DFT results

a regular Si-Si bond near the interface of SiO2 on Si(001) (model 2), 1.9 Å into the Si from interface 1, at a site bonded to 2 O + 2 Si
functional: hybrid DFT (HSE06)
remark: one site in one model
shortest distance across the site, Si-Si (charge state 0): 2.44 Å